First-principles data

formula	symmetry	case	method	remark	isotropic component of the ¹⁷⁷Hf hyperfine tensor [MHz]	¹⁷⁷Hf dipolar HFC A$_{dip}$ (A∥ = A$_{iso}$ + 2A_dip) [MHz]
polar orthorhombic HfO$_2$	Pca2$_1$	F substituting for O, charge 0, spin 1/2, on the O site with 3 Hf at a mean 2.10 Å, about C1 symmetry, nucleus: Hf with 7 O at 2.03 to 2.27 Å, 5.77 Å from the atom with the most spin	DFT-HSE06	hardly checked against measurements for such a metal; this charge is never the stable one; the electron may be partly the host's own; the orbital term is left out, and may be large; the isotropic part lacks core polarization	14.0	0.35